First-principles data

crystal & symmetry & experiment & theory & density ρ [g/cm3] & ⟨dNN⟩ [Å] & unit-cell edge length a [Å] & c-axis lattice parameter [Å] & ⟨dNN⟩ (P site, 6-fold coordination) [Å] \\
\hline
MgP2O6 & P-31m & MgP2O6 (amorphous): density = 2.43 g/cm³ (melt-quenched glass) & HSE06 & 3.898 & 1.739 & 4.456 & 4.515 & 1.691 \\